[PBEsol] Sr2PdAg (space group Fm-3m), (110) surface, 7.9 Å film: surface energy = 0.61 J/m2
[HLE17] RbBe4P3 (space group C2/m): calculated band gap = 1.31 eV
[HSE06] triclinic In2Al4PSb5 (space group P1), neutral antisite In on the Sb sublattice (site 3 of 5), 24-atom cell, from the pure elements (remark: doubtful: it includes the strain energy of another functional's geometry): formation energy = 2.46 eV
[PET-OMAD-S (machine-learned potential)] ilmenite-type ZnSnO3, Rh incorporated on the Zn sublattice, 1 in 8: substitution energy = 2.72 eV